Compound & Symmetry & Theory & E_surf [J/m^2] \\
\hline
Mg2GeN2 (100) surface & #135 & DFT (PBEsol) & 1.17 \\